DFT results

bare Mo(110), MoCl5 adsorbed on a full inhibitor layer of methanesulfonic acid (bound by MeSO3H → CH3SO3* + ½ H2; 5.9 per nm²), 1.54 nm² cell by transition-state theory on optB88-vdW//r2SCAN+rVV10 (remark: not checked against measurements; each molecule is taken to wait as the bound ion; the adsorbed precursor is ionized, so this holds only at about one per cell; with estimated vibrations) → Arrhenius activation energy of molecular desorption (400 °C) 1.24 eV, log10 of the rate constant of molecular desorption in s⁻¹ (250 °C) 4.8, log10 of the rate constant of molecular desorption in s⁻¹ (400 °C) 7.6, log10 of the rate constant of molecular desorption in s⁻¹ (550 °C) 9.2
Pca2₁ HfO2 with 9.38% Ce on the cation sites, stress-free, one quasi-random Hf29Ce3O64 cell, single domain, axis 1 the long one and 3 along the polarization as counted from fluorite by r2SCAN+rVV10 (remark: not checked against measurements) → elastic constant C44 93 GPa, elastic constant C55 90 GPa, elastic constant C66 129 GPa
a-HfO2 between two TaN(001) contacts (4.8 extra O/nm²), Ta atom (bonded to 1 O at 1.97 Å and 5 N at 2.17 to 2.25 Å; in the electrode's outer plane) in a stack by PBEsol ΔSCF on r2SCAN geometries (remark: atoms' shifts narrowly missed their lab check; one small model of the interface; the stack has a lower, rebuilt form) → difference of the Ta 4f binding energy from that of gaseous TaF5 (the solid's counted from the Fermi level, and the gas's from the vacuum level) -11.07 eV, core-level Ta 4f binding-energy shift (relative to the mean line inside the electrode) 0.32 eV, initial-state part of the Ta 4f shift (relative to the mean line inside the electrode) 0.26 eV, final-state (screening) part of the Ta 4f shift (relative to the mean line inside the electrode) 0.06 eV
amorphous SiO2 with 4.1 OH groups/nm², Si atom (in C3H7Cl2Si; bonded to C and 2 Cl, and to O of the surface) of the adsorbed product of the step O-H* + Si(nPr)Cl3 → O-Si(nPr)Cl2* + HCl, coverage 0.69 per nm² by HSE06 ΔSCF on r2SCAN+rVV10 geometries (remark: its lab check passed, but had no case like this; one small patch, and a learned potential made the glass; the surface is metastable, as it has a lower form; the product may have lower forms) → core-level Si 2p3/2 binding energy (from the vacuum level of the adsorbate-free surface, calibrated to one measured line) 108.54 eV, core-level Si 2p3/2 binding-energy shift (relative to the substrate's own line) -0.37 eV
ionizing collision of an electron with a free ZrFCl3 molecule producing ZrFCl2 + Cl⁺ + 2e by PBE0-D3(BJ)//ωB97X-D3(BJ) (remark: not checked against measurements) → thermochemical threshold energy at 0 K 17.88 eV
O at an interstitial site in amorphous In-Zn oxide (In:Zn = 1:3 at. ratio), at a site where it rests at charge 0 as a peroxide ion, with O bonded to Zn at 2.00 Å, Zn at 2.08 Å, Zn at 2.22 Å, and O bonded to Zn at 2.04 Å, In at 2.13 Å, Zn at 2.13 Å by DD-PBE0 (remark: a learned potential made the glass; not checked against measurements, and a related check on crystals missed; one site in one model) → transition level below conduction band (0/-2) 0.88 eV, transition level above valence band (0/-2) 1.76 eV
hydroxylated monoclinic ZrO2(-111), with 4.5 bridging OH per nm², reaction O-H* + HfCl4 → O-HfCl3* + HCl at a full inhibitor layer of ethanol (bound by EtOH + OH* → C2H5O* + H2O; 4.5 per nm²), less one molecule per cell,, 1.33 nm² cell by optB88-vdW//r2SCAN+rVV10 (remark: not checked against measurements; from a constrained structure, not a true saddle; the true top may be higher) → transition-state energy (relative to the separated reactants) -2.01 eV, activation barrier (from the adsorbed state) 0.61 eV, shift of the transition-state energy by the inhibitor (inhibited less uninhibited surface, each at its best site) 0.10 eV
second transition state in the aqueous oxidation of the Si-H bond of Si(OH)-H on an edge of a ten-atom cage cut from silicon and capped with H, as on a (100) face (a cluster model of silicon) by HO2⁻, 3 further explicit waters, etchant at 1 mol/L, multistep oxidation; at this point: H-O forms, Si-H breaks, O-O breaks and H transfer by ωB97M-V/SMD//B3LYP-D4 (remark: probably too high, as this functional overestimates saddles with a long O-O bond) → Si-H Wiberg bond order (bond to the leaving group) 0.53, intrinsic atomic orbital charge on the central Si 0.93 e, intrinsic atomic orbital charge on the leaving H -0.16 e
P42/nmc tetragonal ZrO2, Sm on 6.25% of cation sites, compensating O vacancies on 1.56% of O sites, stress-free, one quasi-random Zr30Sm2O63 cell by LDA (remark: not checked against measurements) → mean optical permittivity 5.53
bcc Fe (Im-3m), Li on Fe's site by GGA-PBEsol (remark: the same calculation in RPBE missed its lab check) → isotropic principal value of the elastic dipole (positive if it expands the crystal) -2.0 eV
Al diffusion along the coincidence interface of Cu(111) with C-terminated 3C-SiC(-1-1-1), matched at 13:9 surface cells, rotated by 13.9°, SiC strained by -1.4% and -1.4% by RPBE (remark: the same calculation in r2SCAN missed its lab check; an idealized interface) → energy of the substitutional Al above the most stable state of Al there 0.00 eV, energy of the pair of substitutional Al and a vacancy on Cu sites above the most stable state of Al there 0.30 eV
CN adlayer on the Al-terminated Al3Ta(110) surface, 1.4 nm² cell by RPBE//rev-vdW-DF2 (remark: not checked against measurements; the surface itself rearranges; lies above a mixture of thinner and denser layers in rev-vdW-DF2) → mean formation energy per adsorbate (2.9 per nm², against CH4(g), NH3(g) and H2(g)) 2.66 eV